We ran r2SCAN+rVV10 on a surface Ga atom (bonded to H and 3 O; 0.2 Å below the adsorbate-free surface's top heavy atom) beside reacted B2H6 (split into B2H5 (on O) and H (on Ga)) on pristine β-Ga2O3(010) (coverage 0.73 per nm²) (remark: the surface is metastable, as it has a lower form; other products may be lower) and found that its interatomic distance between bonded Ga and H atoms is 1.53 Å, its smallest bonded Ga–O distance is 1.79 Å and its largest bonded Ga–O distance is 2.02 Å.